Simulation summary

When Zn6S5Se (P3m1) (-1% biaxial strain in the (0001) plane) is calculated with DFT-PBEsol, the cell length a is 3.776 Å, the c is 18.86 Å, the density is 4.504 g/cm³, the mean distance to the closest neighbouring atom is 2.318 Å, the shortest bond length from Se to its first coordination sphere is 2.380 Å and the longest Se bond length in the first coordination shell is 2.433 Å.
We ran DFT (LDA) on hexagonal WMo2TiSe8 (P-6m2, #187) (remark: doubtful: it includes the strain energy of another functional's geometry) and found that its heat of formation is -0.8 eV per atom.
When orthorhombic ordered Ta0.25Nb0.75Bi (Pmm2, #25) is calculated with DFT-PBE, the mean atomic volume is 23 A^3/atom.
We ran PBE+D3 on cubic Si3C5 (P-43m, #215) (-1.5% equibiaxial strain in (001)) (remark: without LO-TO splitting) and found that its highest Γ-point phonon frequency is 923 cm⁻¹.
We ran GW (G₀W₀@PBE) on Zn2SeS (P-4m2) and found that its calculated energy band gap is 2.7 eV.
We ran SevenNet-l3i5 (machine-learned potential) on orthorhombic ordered Sn0.5Si0.5O2 (C2221, #20) and found that its mean atomic volume is 17 A^3/atom.
When orthorhombic Na2LiTe3 (Cmcm, #63) is calculated with DFT-PBEsol, the mean atomic volume is 29 A^3/atom.
We ran PBE+D3(BJ) on hexagonal HfVS4 (P-6m2, #187) (+1.6% equibiaxial strain in (0001)) and found that its mean atomic volume is 19 A^3/atom.